Computed values

formula & space group & system & method & lattice parameter a [Å] & lattice parameter c [Å] & mass density [g/cm3] & mean distance to the closest neighbouring atom [Å] & average distance from the Se site to its 4 nearest neighbors [Å] \\
\hline
SnZnSe2 & P4mm & at 2 GPa & PBE+D3(BJ) & 4.989 & 11.31 & 6.053 & 2.646 & 2.679 \\